Calculated properties

wurtzite gallium arsenide [No. 186] (under 0.5 GPa pressure) was studied in SevenNet-l3i5 (machine-learned potential), where its lowest optical phonon at the zone centre (negative if imaginary) equals 62.74 cm⁻¹. Sn2CSi5 [Cmm2] was studied in PET-OMat-S (machine-learned potential), where its lowest optical phonon at the zone centre (negative if imaginary) equals 71.14 cm⁻¹. alpha-NaFeO2-type potassium bismuth sulfide (keeping the TlBiS₂ lattice) was studied in SevenNet-l3i5 (machine-learned potential), where its lowest optical phonon at the zone centre (negative if imaginary) equals 63.82 cm⁻¹. Within GGA-PBE, ordered W₀.₅Mo₀.₅ [No. 65] ((010) biaxial strain, ε = +0.75%) is found to have a lowest optical phonon at the zone centre (negative if imaginary) of 132.8 cm⁻¹. Be2BiBr [P3m1] was studied in PBE+D3(BJ), where its lowest optical phonon at the zone centre (negative if imaginary) equals -73.46 cm⁻¹. Si2GeN4 [P1] (+0.5% uniaxial strain along [010]) was studied in GGA-PBEsol, where its lowest optical phonon at the zone centre (negative if imaginary) equals 143.6 cm⁻¹, its mean electronic relative permittivity equals 4.603 and its long-wavelength refractive index (mean over directions) equals 2.146. Within r²SCAN, marcasite-type nickel diantimonide ((010) biaxial strain, ε = -1.6%) is found to have a lowest optical phonon at the zone centre (negative if imaginary) of 92.10 cm⁻¹. SnSi5 [Imm2] was studied in GGA-PBEsol, where its lowest optical phonon at the zone centre (negative if imaginary) equals 83.97 cm⁻¹. A nanosheet of Sb1 Sc1 Se2 Te1 was studied in GGA-PBE, where its lowest optical phonon at the zone centre (negative if imaginary) equals 48.59 cm⁻¹. Within PET-OMat-S (machine-learned potential), As2 B5 N3 [No. 44] is found to have a lowest optical phonon at the zone centre (negative if imaginary) of 184.8 cm⁻¹. Within PET-OMat-S (machine-learned potential), ordered Ga₀.₅In₀.₅N [No. 156] (under 0.5 GPa pressure) is found to have a lowest optical phonon at the zone centre (negative if imaginary) of 111.1 cm⁻¹. Within PET-OMat-S (machine-learned potential), Mn1 O6 Ti1 Zn2 [No. 123] (remark: not the ground state) is found to have a lowest optical phonon at the zone centre (negative if imaginary) of -237.6 cm⁻¹. Within rigid-ion Morse (force field), TiSiO4 [C2] is found to have a lowest optical phonon at the zone centre (negative if imaginary) of 54.81 cm⁻¹. InBSb2 [R3m] was studied in MACE-MPA-0 (machine-learned potential), where its lowest optical phonon at the zone centre (negative if imaginary) equals 52.98 cm⁻¹. Within CHGNet 0.3.0 (machine-learned potential), Cr2 Mo1 O9 [No. 65] is found to have a lowest optical phonon at the zone centre (negative if imaginary) of -337.3 cm⁻¹. Nb3 W1 [No. 51] was studied in PET-OMAD-S (machine-learned potential), where its lowest optical phonon at the zone centre (negative if imaginary) equals 78.84 cm⁻¹.